Calculated properties

Q: What does r2SCAN meta-GGA give for C on O's site next to La on Zr's site in monoclinic ZrO2 [P21/c] (charge +3, at a 3-fold site of O, C1 symmetry) (remark: the structure may be metastable in r2SCAN)?
A: The mean C–O distance (defect C to 2 O neighbours) is 1.309 Å and the total magnetic moment (spin contribution) is 0 μ_B.

Q: What does HSE06 at r2SCAN's lattice give for a pair made of a substitutional C impurity at the O site and a substitutional Ga impurity at the Al site (C(O)–Ga(Al)) in α-aluminum(III) oxide [No. 167] (charge +3, C1 symmetry)?
A: The mean C–O distance (defect C to 2 O neighbours) is 1.405 Å.